Within DFT-r2SCAN, an H atom (of a hydroxyl; nearest O at 0.972 and 2.28 Å; its O has Ga at 1.90 Å (which has 4 O), Zn at 2.07 Å (5 O), In at 2.52 Å (5 O)) at interstitial H (charge -1; as a hydroxyl; nearest metals Ga at 2.5 Å, Zn at 2.5 Å, Ga at 2.9 Å, Zn at 2.9 Å and Zn at 3.2 Å) in reduced-density amorphous InGaZnO$_4$ (ρ = 4.75 g cm⁻³) (remark: such values missed their lab check, which had only other elements; a learned potential made the glass; metals trap two of the electrons, and in HSE06 such forms are almost never as stable as charge +1; includes a lasting rearrangement of the glass) is found to have a quadrupole coupling C_Q of ²H of 0.278 MHz and a field-gradient asymmetry η of 0.05.